Calculated properties

## an As dangling bond (backed by one As, one Ga and one In) with added SH near the interface of Al2O3 on As-terminated In0.5Ga0.5As(001), 1.3 Å into the In0.5Ga0.5As from interface 2, the lower As-terminated (001) face of In0.5Ga0.5As against Al2O3
HISS results
remark: one site in one model; a lower structure may be missing; the passivant also bonds to other atoms; the passivant doesn't stay bonded at the defect; the defect moves or rebonds away from this site; a nearby site is lower; a lower state of another sort isn't counted; its depth differs with its charge; the same calculation in HSE06 missed its lab check
defect transition level (0/-2) above EV of In0.5Ga0.5As: 0.73 eV